ThBiAs [P4/nmm, no. 129]; PBEsol; resistivity of a square wire of width 8 nm at 300 K 40.3 μΩ-cm
Zr3B2N2 [R-3m, no. 166]; PBEsol; resistivity of a square wire of width 8 nm at 300 K 26.0 μΩ-cm
Ta2CrOs [Fm-3m, no. 225]; PBEsol; resistivity of a square wire of width 8 nm at 300 K 30.2 μΩ-cm
ZrAgSn [P6_3mc, no. 186]; PBEsol; resistivity of a square wire of width 8 nm at 300 K 37.4 μΩ-cm